DFT results

Calculations on Ti5FeRh6 in No. 71 with r²SCAN yield a D(E_F) of 0.58 per eV per atom.
Calculations on La3IrPt2Ga3 in No. 189 with r²SCAN yield a D(E_F) of 0.51 per eV per atom.
Calculations on ScTiCu4 in No. 123 with r²SCAN yield a D(E_F) of 0.26 per eV per atom.
Calculations on Ba4GaNb3O12 in No. 229 with r²SCAN yield a D(E_F) of 0.24 per eV per atom.
With r2SCAN+rVV10, we obtain for La2PtSe in No. 166 a D(E_F) of 0.47 per eV per atom.
With r²SCAN, we obtain for ScNi15Al4 in No. 123 a D(E_F) of 0.55 per eV per atom.
With r²SCAN, we obtain for AcMg4In2 in No. 166 a D(E_F) of 0.34 per eV per atom.
Calculations on Y2TiPt2In3 in No. 38 with r²SCAN yield a D(E_F) of 0.50 per eV per atom.
With r²SCAN, we obtain for ErCoSi2 in Cmcm a D(E_F) of 0.43 per eV per atom.
Calculations on TaPt6In in No. 123 with r²SCAN yield a D(E_F) of 0.14 per eV per atom.
With r2SCAN+rVV10, we obtain for Y6MnBi2 in No. 189 a D(E_F) of 0.30 per eV per atom.
Calculations on Hg2CuTi-type Mn2NiAl with r²SCAN yield a D(E_F) of 0.49 per eV per atom.